Calculations on an In atom (bonded to 5 O; 3.76 Å from the defect) at an O vacancy holding one H (charge +1; as H on metal; the missing O was bonded to 2 In, 1 Ga and 1 Zn; nearest metals Ga at 1.7 Å, In at 2.2 Å, In at 2.3 Å, Zn at 2.7 Å and Ga at 3.2 Å) in a-InGaZnO (In:Ga:Zn = 3:1:1) with r²SCAN (remark: not checked against measurements; a learned potential made the glass; includes a lasting rearrangement of the glass; without the cell's charged background, about 0.2 eV higher per unit of positive charge; with the core hole its sign may differ) yield an In 1s BE shift (initial state only) vs. mean In BE of the defect-free film of 0.33 eV and an initial-state chemical shift of the In 1s XPS binding energy from the same atom's defect-free value of 0.01 eV.

With r²SCAN, we obtain for an In atom (bonded to 6 O and 1 H; to 6 O without the defect; 2.11 Å from the defect) at an O vacancy with one H 2.2 Å away (charge -1; as H on metal; the missing O was bonded to 2 Ga and 1 Zn; the metals nearest to the vacant site are Ga at 1.6 Å, Ga at 1.6 Å, Zn at 2.1 Å, Ga at 3.2 Å and Zn at 3.4 Å) in InGaZnO4 (amorphous, quench rate = 3 K/ps) (remark: not checked against measurements; a learned potential made the glass; metals trap two of the electrons, and in HSE06 such forms are almost never as stable as charge +1; without the cell's charged background, about 0.2 eV higher per unit of positive charge; with the core hole its sign may differ) an In 1s BE shift (initial state only) vs. mean In BE of the defect-free film of 0.40 eV and an initial-state chemical shift of the In 1s XPS binding energy from the same atom's defect-free value of 0.16 eV.